{"formula": "In₄Au₃SnBi", "sg": "P3m1, #156", "case": "substitutional cadmium impurity at the indium site (site 2 of 4), 1 in every 16 substituted", "xc": "DFT-PBEsol", "substitutional energy [eV]": 0.08}
{"formula": "ScF3", "sg": "Pm-3m", "xc": "GLLB-SC", "remark": "doubtful", "average electron effective mass [mₑ]": 2.11}
{"formula": "CdHg₇S₄Se₄", "sg": "Pm, #6", "case": "substitutional copper impurity at the mercury site (site 4 of 7), 1 in every 14 substituted", "xc": "DFT-HSE06", "calculated max. energy gap near EF [eV]": 0.226, "calculated energy gap between occupied and unoccupied states [eV]": 0.000}
{"formula": "U₂PtC₂", "sg": "I4/mmm, #139", "xc": "PBEsol+SOC", "D(E) averaged from about 0.4 eV below to about 0.4 eV above EF [states/eV per atom]": 1.882, "maximum site-projected spin moment [μB]": 0.854, "maximum absolute site-resolved orbital moment m_orb [μB]": 0.789}
{"formula": "PtPdNi₂ (11-20) surface", "sg": "R3m, #160", "case": "4.0 Å thick", "xc": "PBEsol+DMFT", "long-time d-shell moment in the paramagnet (maximum over sites) [μB]": 0.890, "max. d-shell μ_inst [μB]": 1.053}
{"formula": "PdPt₃P₂Te₆", "sg": "C2/m, #12", "xc": "MACE-MPA-0 (machine-learned potential)", "formation energy from the elements [eV/atom]": -0.29}
{"formula": "RaCd2Sb2", "sg": "P-3m1", "xc": "DFT-HSE06", "calculated min. direct gap [eV]": 0.478}
{"formula": "MgMnGe (100) surface", "sg": "P4/nmm, #129", "case": "7.7 Å thick", "xc": "DFT-r2SCAN", "remark": "doubtful", "work function φ [eV]": 4.09}